DFT results

Within transition-state theory on r2SCAN+rVV10 with PBEsol's prefactor, one adsorbed palladium atom at a step with a triangular microfacet (B type) on the (0001) surface of titanium (remark: this method missed its lab check on barriers; the prefactor is assumed, and may be tenfold off) is found to have a frequency per pathway of exchange descent at the step edge at 25 °C of 6.5e+06 s⁻¹, a frequency per pathway of exchange descent at the step edge at 100 °C of 8.4e+07 s⁻¹, a frequency per pathway of exchange descent at the step edge at 250 °C of 1.6e+09 s⁻¹ and a frequency per pathway of exchange descent at the step edge at 400 °C of 7.9e+09 s⁻¹.

A surface Ir atom (bonded to 9 Ir, and to O of the adsorbate; 0.1 Å above the adsorbate-free surface's top heavy atom; one of 3 alike) beside intact adsorbed Ti(OMe)4 on bare Ir(111) (coverage 0.98 per nm²) was studied in r2SCAN on r2SCAN+rVV10 geometries, where its net Bader charge of the iridium atom in the ground state equals 0.17 e, its Q_Bader of Ir (final state, incl. core-hole charge) equals 0.00 e and its initial-state Ir 4f7/2 CLS range over like atoms (max − min) equals 0.08 eV.

the reaction MoH2Cp2(g) + 2 SiH4(g) → MoSi2(s) + CpH(g) + 3/2 C2H4(g) + C2H2(g) + 3 H2(g) was studied in ωB97M-V with measured sublimation enthalpies and rev-vdW-DF2's formation energy of the solid (remark: this method missed its lab check), where its ΔH_r at 298 K equals -0.24 eV.

Ca on Hf's site in HfZrO4 in P-1 (an ordered alloy, in the growth that favours it most, with chemical potentials relative to the elements of -5.74 eV for Ca and -9.21 eV for Hf) was studied in r2SCAN with HSE06 band edges + a polaron self-interaction correction (remark: not checked against measurements), where its formation energy in the -1 charge state with the Fermi level at the valence band maximum equals 4.52 eV.

the reaction Ru(C6H6)(tmm)* → Ru(tmm)* + C6H6* on Ru(0001) precovered with 7.5 CO per nm² (1.59 nm² cell, tmm: trimethylenemethane) was studied in rev-vdW-DF2 (remark: this method missed its lab check on clean surfaces' barriers; DFT didn't follow the whole path), where its forward activation barrier from the adsorbed reactant equals 1.04 eV.

an unsupported 6-cation-layer HfO2 (001) slab cleaved from the antipolar Pbca phase (Miller indices referred to the 10.0 × 5.2 × 5.0 Å cell, unpassivated, 1 Si_Hf per 52 Å² surface cell, dopants in the outermost cation layer) was studied in r2SCAN+rVV10 (remark: not checked against measurements), where its mean bond-vector displacement upon doping in cation plane 1 from the face nearest the dopants equals 0.37 Å, its mean bond-vector displacement upon doping in cation plane 2 from the face nearest the dopants equals 0.19 Å, its mean bond-vector displacement upon doping in cation plane 3 from the face nearest the dopants equals 0.05 Å, its mean bond-vector displacement upon doping in cation plane 4 from the face nearest the dopants equals 0.02 Å, its mean bond-vector displacement upon doping in cation plane 5 from the face nearest the dopants equals 0.01 Å and its mean bond-vector displacement upon doping in cation plane 6 from the face nearest the dopants equals 0.00 Å.

Within r2SCAN-D4//ωB97X-D3(BJ), the gas-phase reaction of the N,N'-dimethylacetamidinate complex Rh(Me-amd)(CO)2 with HBr to form RhBr(CO)2 and N,N'-dimethylacetamidine (HMe-amd: N,N'-dimethylacetamidine, Me-amd: N,N'-dimethylacetamidinate) (remark: the same calculation in ωB97M-V missed its lab check on transition metals' reaction enthalpies) is found to have an enthalpy of reaction at 298 K of 35.1 kJ/mol.

Within r2SCAN, diffusion of the pair of substitutional Si and a vacancy on Al sites along the (112)[1-10] symmetric tilt grain boundary in θ-CuAl2 (remark: not checked against measurements; the defect's lowest form includes an antisite, and might come apart) is found to have an energy of the defect at the boundary minus that of the same defect in bulk CuAl2 of -1.13 eV.

The reaction O-H* + O-SiCl3* → (O)2SiCl2* + HCl (later ligand exchange; following O-H* + SiCl4 → O-SiCl3* + HCl; the grafted Si is bonded to two O and one OH of the surface) on hydroxylated HfO2(001) of the monoclinic phase, with 7.6 bridging OH groups per nm² (in-plane supercell area of 1.06 nm²) was studied in r2SCAN+rVV10 (remark: not checked against measurements), where its reaction energy to the separated products equals 0.38 eV, its E_adsorbed products − E_reactants, before desorption equals -0.18 eV and its gaseous product desorption energy equals 0.57 eV.

Within r2SCAN ΔSCF on HSE06 geometries, a Hf atom (bonded to 6 O at 1.95 to 2.47 Å; 2.5 Å from the defect's centre; 0.6 Å into the amorphous HfO2 from the SiO2/HfO2 interface nearest the channel's upper face) at an O vacancy (charge 0; 1.6 Å into the amorphous HfO2 from the SiO2/HfO2 interface nearest the channel's upper face) in a stack of HfO2/SiO2 bilayer on (001) silicon (remark: atoms' shifts narrowly missed their lab check; one small model of the interface; atoms move off their sites; the defect has rebonded away from its first site; a final state kept from drawing electrons into an empty level; the frozen core made Hf's shifts 21% too large in test molecules) is found to have a Hf 4f CLS vs. mean BE inside defect-free a-HfO2 of -0.38 eV.

Within BEEF-vdW on rescaled rev-vdW-DF2 geometries, N at a subsurface interstitial site of the Ni/Si-terminated NiSi(010) surface (axis order b < a < c, 1.7 nm⁻² of N, most stable site (depth 2.15–4.3 Å)) (remark: the same calculation in rev-vdW-DF2 missed its lab check on pure metals; run without spin, though it may be magnetic) is found to have an E_abs(N) vs. NH3(g) − 3/2 H2(g) (exothermic if < 0) of 2.61 eV and an E − E(N on surface) of 2.69 eV.

Within optB86b-vdW on r2SCAN geometries, Si on Al's site in Ni2Al3 in P-3m1 (the lowest of the inequivalent sites, rich limits set by the pure elements or spontaneous vacancies, ignoring other compounds) (remark: not checked against measurements) is found to have a dissolution energy of Si from bulk Si (Ni-rich) of -0.91 eV and a dissolution energy of Si from bulk Si (Al-rich) of 0.11 eV.